Calculated properties

Crystal, Symmetry, System, Theory, Remark, Formation energy [eV]
monoclinic AuScBaS₃, P2₁/m, "neutral Au vacancy (VAu), supercell size: 48 atoms, reference: pure elements", PET-OMAD-S (machine-learned potential), -, -0.29
cubic FeTiTe, F-43m, "neutral Te antisite on the Ti site (TeTi), supercell size: 48 atoms, reference: pure elements", MACE-MPA-0 (machine-learned potential), -, 2.12
ZrMoZn4, F-43m, "neutral Zn vacancy, 24-atom cell, from the pure elements", vdW-DF-cx, doubtful: it includes the strain energy of another functional's geometry, 1.99
Ti₂SiAsTe₂, -, "neutral Te vacancy (VTe) in a sheet, supercell size: 24 atoms, reference: pure elements", BEEF-vdW, doubtful: it includes the strain energy of another functional's geometry, 2.25